PBEsol on r2SCAN+rVV10 geometries run on perovskite SrTiO3 with 5 Sr replaced by Ca in a supercell of 8 formula units, 1 SQS cell, unstressed, sp. gr. Pm, a_pc ≤ b_pc ≤ c_pc (remark: this method missed its lab check) finished: optical permittivity along a = 6.24, optical permittivity along b = 6.09, optical permittivity along c = 6.17
PBEsol on r2SCAN+rVV10 geometries run on TiO2 in the rutile structure with Gd on 2 of the Ti sites and 1 O site left vacant in 8 formula units, lowest-energy configuration in the search, zero-stress geometry, symmetry C2, a ≤ b along the parent rutile axes (remark: this method missed its lab check) finished: optical permittivity along a = 5.33, optical permittivity along b = 5.33, optical permittivity along c = 5.91
LDA run on CaTiO3 perovskite with 2 N on O sites and 1 oxygen vacancy per 8 f.u., lowest-energy configuration found, zero stress, space group P1, pseudocubic axes with a ≤ b ≤ c (remark: the same calculation in PBEsol on the r2SCAN+rVV10 structure missed its lab check) finished: optical permittivity along a = 6.52, optical permittivity along b = 6.23, optical permittivity along c = 6.27
GGA-PBEsol run on SrTiO3 (perovskite, 8 f.u.) with In-for-Ti substitution (×1) and interstitial H (×1), lowest-energy configuration found, zero stress, space group P1, pseudocubic axes with a ≤ b ≤ c (remark: the same calculation in PBEsol on the r2SCAN+rVV10 structure missed its lab check) finished: optical permittivity along a = 5.68, optical permittivity along b = 5.44, optical permittivity along c = 5.39